Within r2SCAN, Si$_{\mathrm{i}}$ (q = 0) in Pt$_2$Si$_2$Zr in P4/nmm (40-atom simulation cell) is found to have a density of states within about 0.4 eV of the Fermi level of 0.390 states/eV per atom.